Computed values

We ran r2SCAN on In5Ca6 (space group Immm) and found that its unscreened plasma energy of free electrons is 3.26 eV, its least unscreened plasma energy over polarisations is 2.84 eV, its lowest plasmon is 10.42 eV, its plasmonic quality −ε1/ε2 at 633 nm is 0.46, its sunlight absorbed by an opaque piece is 36 % and its daylight through a 10 nm film is 38 %.
We ran r2SCAN on Ag4Au (space group C2/m) and found that its unscreened plasma energy of free electrons is 8.35 eV, its least unscreened plasma energy over polarisations is 7.98 eV, its plasmonic quality −ε1/ε2 at 633 nm is 9.0, its sunlight absorbed by an opaque piece is 11 %, its daylight through a 10 nm film is 60 % and its width of hyperbolic range is 0.00 eV.
We ran r2SCAN+rVV10 on Au2Rb6OF (space group R-3m) and found that its unscreened plasma energy of free electrons is 1.59 eV, its least unscreened plasma energy over polarisations is 1.01 eV, its lowest plasmon is 1.41 eV, its width of clear window above plasmon is 0.46 eV, its sunlight absorbed by an opaque piece is 77 % and its daylight through a 10 nm film is 90 %.
We ran r2SCAN on GaZn3Ir2Ca2 (space group Cm) and found that its unscreened plasma energy of free electrons is 3.71 eV, its least unscreened plasma energy over polarisations is 2.33 eV, its lowest plasmon is 13.36 eV, its plasmonic quality −ε1/ε2 at 633 nm is 0.43, its sunlight absorbed by an opaque piece is 38 % and its daylight through a 10 nm film is 24 %.
When AlAgAu2 (space group Imm2) is calculated with r2SCAN, the unscreened plasma energy of free electrons is 6.67 eV, the least unscreened plasma energy over polarisations is 5.52 eV, the plasmonic quality −ε1/ε2 at 633 nm is 1.1, the sunlight absorbed by an opaque piece is 26 %, the daylight through a 10 nm film is 28 % and the width of hyperbolic range is 0.00 eV.
We ran r2SCAN on GaPt2Mg6 (space group Immm) and found that its unscreened plasma energy of free electrons is 4.27 eV, its least unscreened plasma energy over polarisations is 3.78 eV, its lowest plasmon is 10.57 eV, its plasmonic quality −ε1/ε2 at 633 nm is 1.1, its sunlight absorbed by an opaque piece is 23 % and its daylight through a 10 nm film is 28 %.
We ran r2SCAN on Mo4Zr9Si (space group P63/mmc) and found that its unscreened plasma energy of free electrons is 1.86 eV, its least unscreened plasma energy over polarisations is 1.45 eV, its lowest plasmon is 17.55 eV, its plasmonic quality −ε1/ε2 at 633 nm is 0.01, its sunlight absorbed by an opaque piece is 39 % and its daylight through a 10 nm film is 16 %.
When IrFeZr2 (space group Fm-3m) is calculated with r2SCAN, the unscreened plasma energy of free electrons is 4.10 eV, the lowest plasmon is 12.94 eV, the sunlight absorbed by an opaque piece is 43 %, the daylight through a 10 nm film is 22 % and the mean interband ε2 from 800 to 2500 nm is 38.
We ran r2SCAN on Ga9ZnZr2 (space group P4/mmm) and found that its unscreened plasma energy of free electrons is 5.97 eV, its least unscreened plasma energy over polarisations is 5.36 eV, its lowest plasmon is 14.74 eV, its plasmonic quality −ε1/ε2 at 633 nm is 0.49, its sunlight absorbed by an opaque piece is 25 % and its daylight through a 10 nm film is 12 %.
When SrPt2Au3 (space group P6/mmm) is calculated with r2SCAN, the unscreened plasma energy of free electrons is 5.07 eV, the least unscreened plasma energy over polarisations is 4.77 eV, the plasmonic quality −ε1/ε2 at 633 nm is 0.31, the sunlight absorbed by an opaque piece is 41 %, the daylight through a 10 nm film is 31 % and the width of hyperbolic range is 0.00 eV.
We ran r2SCAN on GaMn4Ti5 (space group P4/mmm) and found that its unscreened plasma energy of free electrons is 3.53 eV, its least unscreened plasma energy over polarisations is 2.13 eV, its lowest plasmon is 16.17 eV, its sunlight absorbed by an opaque piece is 44 %, its daylight through a 10 nm film is 18 % and its width of hyperbolic range is 0.00 eV.
When BiIn5Ca2 (space group Pbam) is calculated with r2SCAN, the unscreened plasma energy of free electrons is 5.42 eV, the least unscreened plasma energy over polarisations is 5.33 eV, the lowest plasmon is 11.42 eV, the plasmonic quality −ε1/ε2 at 633 nm is 1.4, the sunlight absorbed by an opaque piece is 19 % and the daylight through a 10 nm film is 23 %.